Calculated properties

Crystal  System  Functional  Remark  Thermodynamic charge-state transition energy (+1/0) measured from the valence band top of amorphous SiO2 [eV]  Depth of the (+1/0) defect level below the conduction band edge of amorphous SiO2 [eV]
C interstitial at SiO2/4H-SiC interfaces on the two polar faces  d = 4.2 Å on the 4H-SiC side of interface 1 with SiO2, Si face (0001), bonding 1C+2Si (q = +2), 1C+3Si (q = -2)  HSE06  one site in one model; a lower state of another sort isn't counted; this method missed its lab check  3.63  3.84